Calculated properties

HfGeSn$_{2}$Se$_{8}$ [P$\bar{1}$], in the HfZrSn$_{2}$Se$_{8}$ lattice by r2SCAN (remark: doubtful: the average over energy may be far from the value at the Fermi level itself, and can even change the other way) → near-Fermi-level density of states (DOS, window half-width ≈ 0.4 eV) 0.358 states/eV per atom
AgSb2Br12 [P-1], -1.2% biaxial strain in the (001) plane by HISS → near-Fermi-level density of states (DOS, window half-width ≈ 0.4 eV) 0.200 states/eV per atom
InGa$_{2}$Sb$_{3}$N$_{6}$ [Amm2], in the InGa$_{2}$Al$_{3}$N$_{6}$ lattice by PBEsol → near-Fermi-level density of states (DOS, window half-width ≈ 0.4 eV) 0.263 states/eV per atom
Ti$_{6}$ZnSn intermetallic [P4/mmm] by PBEsol → near-Fermi-level density of states (DOS, window half-width ≈ 0.4 eV) 1.286 states/eV per atom
Ni$_{2}$In intermetallic [Pnma], +0.5% uniaxial strain parallel to [001] by r2SCAN → near-Fermi-level density of states (DOS, window half-width ≈ 0.4 eV) 0.743 states/eV per atom, strain energy E$_{s}$ 0.152 meV atom⁻¹, stress along the uniaxial loading direction (positive for tension) 0.783 GPa
Sr3TiFe2O9 [P4/mmm], -1.6% uniaxial strain along [110] by TASK → near-Fermi-level density of states (DOS, window half-width ≈ 0.4 eV) 0.107 states/eV per atom, spin polarization near E$_{F}$ 44.02 %, largest local magnetic moment (spin contribution) 3.605 Bohr magnetons
LaCo$_{2}$P (lanthanum cobalt phosphide) [Cmmm], spin polarisation off by GAM → near-Fermi-level density of states (DOS, window half-width ≈ 0.4 eV) 0.898 states/eV per atom
Zr$_{2}$VCo$_{2}$Cu intermetallic [P2$_{1}$/m] by TM → near-Fermi-level density of states (DOS, window half-width ≈ 0.4 eV) 1.077 states/eV per atom
Al3P2As [C2/m], Immm order by HSE03 → near-Fermi-level density of states (DOS, window half-width ≈ 0.4 eV) 0.265 states/eV per atom
La$_{4}$AsTe$_{7}$ [P$\bar{4}$m2] by HISS → near-Fermi-level density of states (DOS, window half-width ≈ 0.4 eV) 0.138 states/eV per atom
V4CrSi3 [I4/mcm] by r2SCAN → near-Fermi-level density of states (DOS, window half-width ≈ 0.4 eV) 0.746 states/eV per atom
CoNiPt$_{2}$ intermetallic [Pmmm], Pmmm configuration, 17% heteroatomic pairs by BEEF-vdW → near-Fermi-level density of states (DOS, window half-width ≈ 0.4 eV) 1.251 states/eV per atom, spin polarization near E$_{F}$ -47.87 %, largest local magnetic moment (spin contribution) 1.874 Bohr magnetons
Ni5Cu3In4 [P3m1], at 16 GPa by TM → near-Fermi-level density of states (DOS, window half-width ≈ 0.4 eV) 0.500 states/eV per atom
CrRu$_{2}$MgZn intermetallic [Pmmn], +1.5% biaxial strain parallel to (100) by r2SCAN → near-Fermi-level density of states (DOS, window half-width ≈ 0.4 eV) 0.694 states/eV per atom, strain energy E$_{s}$ 3.961 meV atom⁻¹, mean in-plane stress (negative in compression) 2.964 GPa
HoPo [I4/mmm], +1% biaxial strain in the (001) plane by PBEsol (remark: doubtful) → near-Fermi-level density of states (DOS, window half-width ≈ 0.4 eV) 2.540 states/eV per atom, strain energy E$_{s}$ 2.340 meV atom⁻¹, mean in-plane stress (negative in compression) 1.111 GPa
Pt$_{3}$AuBi$_{8}$ intermetallic [R$\bar{3}$] by PBEsol → near-Fermi-level density of states (DOS, window half-width ≈ 0.4 eV) 0.396 states/eV per atom
Sc$_{2}$AsSb [P4/mmm] by LDA → near-Fermi-level density of states (DOS, window half-width ≈ 0.4 eV) 0.181 states/eV per atom
La$_{12}$PdAuIn$_{4}$ intermetallic [P$\bar{6}$2m], -0.75% biaxial strain parallel to (0001) by HSE06 → near-Fermi-level density of states (DOS, window half-width ≈ 0.4 eV) 0.994 states/eV per atom, strain energy E$_{s}$ 0.474 meV atom⁻¹, mean in-plane stress (negative in compression) -0.433 GPa
La$_{4}$Bi$_{3}$Te (lanthanum bismuth telluride) [P2/c] by rVV10 → near-Fermi-level density of states (DOS, window half-width ≈ 0.4 eV) 0.389 states/eV per atom
IrSe$_{2}$ (iridium selenide) [Pa$\bar{3}$] by LDA+SOC → near-Fermi-level density of states (DOS, window half-width ≈ 0.4 eV) 0.711 states/eV per atom
Rh$_{4}$CuNiAl$_{6}$ intermetallic [C2/m] by HSE06 → near-Fermi-level density of states (DOS, window half-width ≈ 0.4 eV) 0.251 states/eV per atom, shear modulus (VRH average) 87.42 GPa, Hill Young's modulus E$_{H}$ 227.0 GPa, ν (Hill average) 0.298, aggregate compressional wave velocity V$_{P}$ 6.401 km s⁻¹, transverse elastic wave velocity in the polycrystal 3.433 km s⁻¹
Ta$_{8}$Ru$_{3}$Zn intermetallic [P4/mmm] by HSE06 → near-Fermi-level density of states (DOS, window half-width ≈ 0.4 eV) 0.566 states/eV per atom, shear modulus (VRH average) 80.34 GPa, Hill Young's modulus E$_{H}$ 216.6 GPa, elastic constant C$_{11}$ 313.6 GPa, elastic constant C$_{12}$ 253.3 GPa, elastic constant C$_{13}$ 171.0 GPa
Ni$_{3}$AuSn$_{2}$ intermetallic [P6/mmm], P6/mmm configuration, 33% heteroatomic pairs by HSE06 (remark: doubtful) → near-Fermi-level density of states (DOS, window half-width ≈ 0.4 eV) 0.345 states/eV per atom
W$_{3}$TiS$_{7}$Te [P3m1] by r2SCAN+D3(BJ) → near-Fermi-level density of states (DOS, window half-width ≈ 0.4 eV) 0.163 states/eV per atom
CrWO$_{4}$ (chromium tungsten oxide) [P$\bar{1}$] by BLYP → near-Fermi-level density of states (DOS, window half-width ≈ 0.4 eV) 0.159 states/eV per atom, spin polarization near E$_{F}$ 44.08 %, largest local magnetic moment (spin contribution) 2.687 Bohr magnetons
MnNiZn$_{6}$ intermetallic [I4/mmm], at a pressure of 3 GPa by PBEsol → near-Fermi-level density of states (DOS, window half-width ≈ 0.4 eV) 0.387 states/eV per atom, largest local magnetic moment (spin contribution) 2.434 Bohr magnetons
NiNbGe2 [P4/nmm], spins alternating (001) planes by r2SCAN → near-Fermi-level density of states (DOS, window half-width ≈ 0.4 eV) 0.460 states/eV per atom, largest local magnetic moment (spin contribution) 0.402 Bohr magnetons
Mg$_{4}$Cd$_{2}$STe$_{5}$ [P3m1] by TM → near-Fermi-level density of states (DOS, window half-width ≈ 0.4 eV) 0.124 states/eV per atom
Hf$_{4}$Se$_{7}$Te [P3m1] by LDA → near-Fermi-level density of states (DOS, window half-width ≈ 0.4 eV) 0.186 states/eV per atom
In$_{2}$BiSe (indium bismuth selenide) [R$\bar{3}$m] by HSE06 → near-Fermi-level density of states (DOS, window half-width ≈ 0.4 eV) 0.376 states/eV per atom
Hf$_{2}$Ta$_{2}$S$_{5}$Se$_{3}$ [P3m1], at a pressure of 1.5 GPa by rev-vdW-DF2 → near-Fermi-level density of states (DOS, window half-width ≈ 0.4 eV) 0.351 states/eV per atom
PbHgTe$_{2}$ (lead mercury telluride) [C2/m], -0.8% biaxial strain parallel to (010) by PBEsol → near-Fermi-level density of states (DOS, window half-width ≈ 0.4 eV) 0.334 states/eV per atom, strain energy E$_{s}$ 0.838 meV atom⁻¹, mean in-plane stress (negative in compression) -0.500 GPa